Computed values

At the r²SCAN level, an O atom (bonded to 2 In and 2 Zn; 3.94 Å from the defect) at interstitial H (charge +1; as a hydroxyl; nearest metals Ga at 2.4 Å, Zn at 2.4 Å, Zn at 2.6 Å, Zn at 2.9 Å and Zn at 3.2 Å) in amorphous InGaZnO4 (cooled at 270 K/ps) (remark: such values missed their lab check; a learned potential made the glass) shows a quadrupole coupling C_Q of ¹⁷O of 3.22 MHz and a field-gradient asymmetry η of 0.84.
According to HSE06 on r²SCAN geometries, an O atom (bonded to 2 Ga and 1 Zn; 3.86 Å from the defect) at interstitial H (charge +1; as a hydroxyl; nearest metals Ga at 2.4 Å, Zn at 2.5 Å, Ga at 2.9 Å, In at 3.0 Å and In at 3.0 Å) in amorphous InGaZnO_x (In/Ga/Zn molar ratio 1/3/2) (remark: such values missed their lab check; a learned potential made the glass; the sign means little, as η is near 1) has a quadrupole coupling C_Q of ¹⁷O of 5.42 MHz.
According to r²SCAN, an O atom (bonded to 4 Ga; 3.64 Å from the defect) at interstitial H (charge -1; as a hydroxyl; nearest metals Ga at 2.4 Å, Ga at 2.4 Å, Ga at 2.5 Å, Ga at 2.5 Å and Ga at 2.6 Å) in Ga-Zn-O in the amorphous phase (Ga:Zn at. ratio 2:1) (remark: such values missed their lab check; a learned potential made the glass; metals trap two of the electrons, and in HSE06 such forms are almost never as stable as charge +1) has a quadrupole coupling C_Q of ¹⁷O of 4.25 MHz and a field-gradient asymmetry η of 0.49.
At the LAK on r²SCAN geometries level, an O atom (bonded to 3 In and 1 Zn; 2.96 Å from the defect) at an O vacancy holding one H (charge +1; as H on metal; the missing O was bonded to 2 In, 1 Ga and 1 Zn; nearest metals Ga at 2.0 Å, Zn at 2.2 Å, In at 2.4 Å, In at 2.6 Å and In at 2.8 Å) in amorphous In-Ga-Zn oxide (In:Ga:Zn = 4:1:1) (remark: such values missed their lab check; a learned potential made the glass) shows a quadrupole coupling C_Q of ¹⁷O of -1.79 MHz.
At the r²SCAN level, an O atom (bonded to 2 In and 2 Zn; 2.91 Å from the defect) at an O vacancy (charge 0; the missing O was bonded to 1 In, 1 Ga and 2 Zn; nearest metals Ga at 1.6 Å, Zn at 1.7 Å, In at 2.4 Å, Zn at 2.6 Å and Zn at 3.3 Å) in amorphous InGaZnO_x (In/Ga/Zn molar ratio 1/1/4) (remark: such values missed their lab check; a learned potential made the glass) shows a quadrupole coupling C_Q of ¹⁷O of 3.43 MHz and a field-gradient asymmetry η of 0.77.
According to LAK on r²SCAN geometries, an O atom (bonded to 4 Zn; 3.89 Å from the defect) at interstitial H (charge +1; as a hydroxyl; nearest metals Zn at 2.4 Å, Zn at 2.4 Å, Zn at 2.5 Å, Zn at 2.9 Å and Zn at 2.9 Å) in In-Zn-O in the amorphous phase (In:Zn at. ratio 1:3) (remark: such values missed their lab check; a learned potential made the glass; the sign means little, as η is near 1) has a quadrupole coupling C_Q of ¹⁷O of -1.78 MHz.
At the r²SCAN level, an O atom (bonded to 2 In, 1 Ga and 1 Zn; 3.97 Å from the defect) at an O vacancy (charge +2; the missing O was bonded to 4 In; nearest metals In at 2.0 Å, In at 2.3 Å, In at 2.4 Å, In at 2.4 Å and Ga at 3.3 Å) in amorphous In-Ga-Zn oxide (In:Ga:Zn = 3:1:2) (remark: such values missed their lab check; a learned potential made the glass; includes a lasting rearrangement of the glass) shows a quadrupole coupling C_Q of ¹⁷O of 3.45 MHz and a field-gradient asymmetry η of 0.83.
According to LAK on r²SCAN geometries, an O atom (neighbours Zn at 1.90 Å (which has 4 O), Zn at 1.95 Å (4 O), In at 2.20 Å (5 O), In at 2.32 Å (6 O); 2.52 Å from the defect) at an O vacancy holding one H (charge -1; as H on metal; the missing O was bonded to 1 In, 1 Ga and 2 Zn; nearest metals In at 1.4 Å, In at 2.1 Å, In at 2.1 Å, Zn at 3.0 Å and Ga at 3.4 Å) in amorphous In-Ga-Zn oxide (In:Ga:Zn = 4:2:3) (remark: such values missed their lab check; a learned potential made the glass; metals trap two of the electrons, and in HSE06 such forms are almost never as stable as charge +1) has a quadrupole coupling C_Q of ¹⁷O of -1.69 MHz and a field-gradient asymmetry η of 0.26.
At the r²SCAN level, an O atom (bonded to 1 In and 3 Zn; 2.67 Å from the defect) at interstitial H (charge -1; as H on metal; nearest metals Zn at 1.7 Å, In at 1.8 Å, Zn at 2.7 Å, Zn at 2.8 Å and Zn at 2.8 Å) in In-Zn-O in the amorphous phase (In:Zn at. ratio 1:1) (remark: such values missed their lab check; a learned potential made the glass; usually not the lowest form at this charge) shows a quadrupole coupling C_Q of ¹⁷O of 2.53 MHz and a field-gradient asymmetry η of 0.63.
At the r²SCAN level, an O atom (of a hydroxyl; neighbours Zn at 2.04 Å (which has 4 O), Zn at 2.06 Å (3 O), Zn at 2.10 Å (5 O); H at 0.970 Å; 0.97 Å from the defect) at interstitial H (charge -1; as a hydroxyl; nearest metals Zn at 2.5 Å, Zn at 2.5 Å, Zn at 2.6 Å, Zn at 2.6 Å and In at 2.7 Å) in In-Zn-O in the amorphous phase (In:Zn at. ratio 1:2) (remark: such values missed their lab check; a learned potential made the glass; it may ionize in a larger cell; metals trap two of the electrons, and in HSE06 such forms are almost never as stable as charge +1) shows a quadrupole coupling C_Q of ¹⁷O of -6.58 MHz and a field-gradient asymmetry η of 0.26.
At the LAK on r²SCAN geometries level, an O atom (bonded to 1 In, 1 Ga and 2 Zn; to 1 Ga and 2 Zn without the defect; 3.39 Å from the defect) at interstitial H (charge -1; as a hydroxyl; nearest metals Zn at 2.5 Å, Zn at 2.6 Å, Zn at 2.6 Å, In at 2.9 Å and In at 2.9 Å) in amorphous In-Ga-Zn oxide (In:Ga:Zn = 5:1:3) (remark: such values missed their lab check; a learned potential made the glass; metals trap two of the electrons, and in HSE06 such forms are almost never as stable as charge +1; includes a lasting rearrangement of the glass) shows a quadrupole coupling C_Q of ¹⁷O of 2.40 MHz.
According to HSE06 on r²SCAN geometries, an O atom (bonded to 4 In; 3.89 Å from the defect) at interstitial H (charge +1; as a hydroxyl; nearest metals In at 2.5 Å, In at 2.5 Å, In at 2.7 Å, In at 2.8 Å and In at 2.9 Å) in amorphous In2O3 (remark: such values missed their lab check; a learned potential made the glass) has a quadrupole coupling C_Q of ¹⁷O of -1.63 MHz.
According to r²SCAN, an O atom (bonded to 3 Ga; 3.40 Å from the defect) at interstitial H (charge -1; as H on metal; nearest metals Ga at 1.5 Å, Ga at 2.0 Å, Ga at 3.2 Å, Zn at 3.3 Å and Ga at 3.6 Å) in Ga-Zn-O in the amorphous phase (Ga:Zn at. ratio 5:1) (remark: such values missed their lab check; a learned potential made the glass; usually not the lowest form at this charge; includes a lasting rearrangement of the glass) has a quadrupole coupling C_Q of ¹⁷O of 3.93 MHz and a field-gradient asymmetry η of 0.43.
At the LAK on r²SCAN geometries level, an O atom (bonded to 2 In and 1 Ga; 3.57 Å from the defect) at interstitial H (charge -1; as a hydroxyl; nearest metals Ga at 2.5 Å, In at 2.6 Å, Ga at 2.8 Å, In at 3.2 Å and In at 3.3 Å) in amorphous In-Ga oxide (In:Ga = 1:1) (remark: such values missed their lab check; a learned potential made the glass; metals trap two of the electrons, and in HSE06 such forms are almost never as stable as charge +1) shows a quadrupole coupling C_Q of ¹⁷O of 5.53 MHz.
According to r²SCAN, an O atom (bonded to 1 Ga and 3 Zn at 1.89 to 2.16 Å) in amorphous In-Ga-Zn oxide (In:Ga:Zn = 1:3:6) (defect-free, quenched sample 1) (remark: such values missed their lab check; a learned potential made the glass) has a quadrupole coupling C_Q of ¹⁷O of -2.06 MHz and a field-gradient asymmetry η of 0.82.
At the LAK on r²SCAN geometries level, an O atom (bonded to 1 In, 1 Ga and 1 Zn; 3.99 Å from the defect) at an O vacancy holding two H (charge 0; as two H on metals; the missing O was bonded to 1 In and 2 Zn; nearest metals Zn at 2.2 Å, In at 2.2 Å, Zn at 2.4 Å, In at 2.9 Å and Zn at 3.2 Å) in amorphous InGaZnO_x (In/Ga/Zn molar ratio 2/1/3) (remark: such values missed their lab check; a learned potential made the glass) shows a quadrupole coupling C_Q of ¹⁷O of -2.41 MHz.